Computed values

Compound & Symmetry & Case & Method & Remark & Result \\
\hline
β-ZnP2 & P21/c & Au substituting for P (site 4 of 4), 1 in 16 & rVV10 & doubtful: it includes the strain energy of another functional's geometry & energy of substitution 1.48 eV \\
F12 Ni1 V2 & #2 & ultrathin sheet, 1L nanosheet & rVV10 & - & cleaving energy 0.24 J/m² \\
Cu8 La3 Zn1 & #156 & - & HSE12s & - & average DOS within approximately ±0.4 eV of the Fermi level 0.469 states/eV per atom \\
Ba3MgTaNbO9 & P3m1 & - & r²SCAN & - & length of lattice vector a 5.783 angstrom; lattice parameter c 7.102 angstrom \\
Pd1 Rh5 Y6 & #65 & - & GGA-PBEsol & - & volume 19.6 Å³/atom \\
Na2RuF6 & P-31m & Cd substituting for Na, 1 in 6 & BEEF-vdW & doubtful: it includes the strain energy of another functional's geometry & energy of substitution 1.90 eV \\
Ba1 Ni1 O3 & #186 & Ru on the Ni site (Ru_Ni), 1 of 6 replaced & GGA-PBEsol & - & length of lattice vector a 5.609 angstrom; lattice parameter c 4.846 angstrom; average nearest-neighbor distance at the 6-coordinate dopant site 1.966 angstrom; per-atom volume change ΔV/V0 1.695 % \\
Ag2 Ba1 Ga4 Pd1 & #166 & Li on the Pd site (Li_Pd), 1 of 4 replaced & r²SCAN & - & energy of substitution 0.50 eV \\